DFT results

Compound & Symmetry & Theory & Lowest zone-centre optic mode frequency (negative when imaginary) [cm⁻¹] \\
\hline
ZrPt5Cu2 intermetallic & #139 & SevenNet-l3i5 (machine-learned potential) & 76.94 \\